- gaseous MgCl(SH): PBE0-D3(BJ) dipole moment μ 0.87 D, E_HOMO -7.47 eV, calculated HOMO–LUMO gap 5.79 eV, zero-point vibrational energy 26.0 kJ mol⁻¹, standard entropy S° at 298 K 301 J/(mol K), calculated harmonic wavenumber of the strongest IR absorption band 592 cm⁻¹
- gaseous TiCl3(NMe2): PBE0-D3(BJ) dipole moment μ 4.05 D, E_HOMO -7.63 eV, calculated HOMO–LUMO gap 4.79 eV, zero-point vibrational energy 226.4 kJ mol⁻¹, standard entropy S° at 298 K 433 J/(mol K), calculated harmonic wavenumber of the strongest IR absorption band 482 cm⁻¹
- gaseous IrF2(NH2), name: amidodifluoroiridium: ωB97M-V without VV10//ωB97X-D3(BJ) permanent dipole moment 4.00 D
- gaseous TeMeBr: PBE0-D3(BJ) dipole moment μ 2.24 D, E_HOMO -6.15 eV, calculated HOMO–LUMO gap 3.78 eV, zero-point vibrational energy 97.8 kJ mol⁻¹, standard entropy S° at 298 K 326 J/(mol K), calculated harmonic wavenumber of the strongest IR absorption band 263 cm⁻¹